Computed values

DFT (PBEsol) predicts that PtNi in Pmmn (-2% uniaxial strain along [001]) has a strain energy per atom of 3.965 meV atom⁻¹ and a σ (uniaxial, tension positive) of -5.303 GPa. SevenNet-l3i5 (machine-learned potential) predicts that tetragonal LaAuCuGa2 in P4/nmm ((001) biaxial strain, ε = -0.5%) has a strain energy per atom of 0.229 meV atom⁻¹ and an average in-plane stress (tensile positive) of -0.374 GPa. rigid-ion Morse (force field) predicts that 2H delafossite CuAlO2 (under +4.5% shear between [1-100] and [0001]) has a strain energy per atom of -1.763 meV atom⁻¹ and a shear stress of -1.209 GPa. DFT (PBEsol) predicts that monoclinic ordered Mg0.25Hg0.75Se in Pc (under uniaxial strain of +2% in the [001] direction, other dimensions fixed) has a strain energy per atom of 2.476 meV atom⁻¹ and a σ (uniaxial, tension positive) of 1.443 GPa.